Calculated properties

clean ruthenium (0001) surface, (cyclopentadienyl)tris(dimethylamido)hafnium adsorbed on a full inhibitor layer of butylphosphonic acid (bound by BuPO3H2 → PC4H10O3* + ½ H2; 5.7 per nm²), less one molecule per cell,, 1.57 nm² surface unit cell
functional: rev-vdW-DF2//r2SCAN+rVV10
remark: not checked against measurements; the reference layer relaxed to a lower form
molecular adsorption energy, E(surface + molecule) − E(surface) − E(molecule): -0.56 eV

low-cristobalite SiO₂ (101) facet terminated by single silanols at 4.9/nm², Cl atom (bonded to Al; accepting an H bond from O; one of 2 alike) of intact adsorbed AlMeCl2, surface coverage 0.61 nm⁻²
functional: r2SCAN+rVV10
d(Cl–Al): 2.14 angstrom
d(H···A) of the H-bond accepted from O: 2.37 angstrom
Δz above the uppermost heavy atom of the adsorbate-free surface: 1.6 angstrom

amorphous In-Ga-Zn oxide (In:Ga:Zn = 2:1:1), O atom (bonded to 2 In, 1 Ga and 1 Zn; 3.78 Å from the defect) at interstitial H (charge +1; as a hydroxyl; nearest metals Ga at 2.3 Å, Zn at 2.5 Å, In at 2.7 Å, Ga at 2.7 Å and Zn at 2.8 Å)
functional: r²SCAN
remark: such values missed their lab check; a learned potential made the glass
¹⁷O quadrupolar coupling constant C_Q: -2.94 MHz
asymmetry parameter η of the electric field gradient tensor: 0.04

cubic Laves phase Be₂Cu
functional: PBEsol + Boltzmann transport
remark: the same calculation in r2SCAN missed its lab check
electron mean free path λ at 295 K, from the ρλ product and the phonon-limited resistivity: 26.3 nm
λe (current-weighted, T = 295 K): 28.6 nm

an O vacancy in amorphous InGaZnO4 (cooled at 3 K/ps), 168-atom sample no. 4
functional: r2SCAN + transition-state theory
remark: a learned potential made the glass; not checked against measurements
Ea from an Arrhenius fit of the defect diffusivity over 100–400 °C, charge state +2: 2.23 eV
lg(D0 / cm² s⁻¹), charge state +2, Arrhenius fit over 100–400 °C: 0.3

O-deficient, Al-doped monoclinic Hf₀.₅Zr₀.₅O₂ (P21/c), 6.25% of cation sites holding Al and 1.56% of O sites empty for charge neutrality, -2% biaxial strain relative to the polar phase's (001) plane, lowest-energy orientation for this phase, one Hf₁₅Zr₁₅Al₂O₆₃ SQS cell
functional: PBEsol
remark: not checked against measurements
smallest of the three pseudocubic lattice parameters: 4.914 angstrom
median of the three pseudocubic lattice parameters: 5.126 angstrom
length of the longest pseudocubic cell edge: 5.342 angstrom

intralayer Mo interstitial in freestanding monolayer 2H-MoS₂ under 2% biaxial tensile strain
functional: r2SCAN+rVV10
remark: such values missed their lab check
E(+/0) - E_VBM: 0.10 eV
E_CBM - E(+/0): 1.19 eV
ε(+1/0) − E_vac: -5.91 eV
E(0/-) - E_VBM: 1.70 eV
E_CBM - E(0/-): -0.40 eV
ε(0/-1) − E_vac: -4.32 eV

the gas-phase dissociative electron attachment e⁻ + ZrCl3(NHtBu) → ZrCl2(NHtBu)⁻ + Cl
functional: PBE0-D3(BJ)//ωB97X-D3(BJ)
remark: not checked against measurements
thermochemical onset at 0 K: 4.29 eV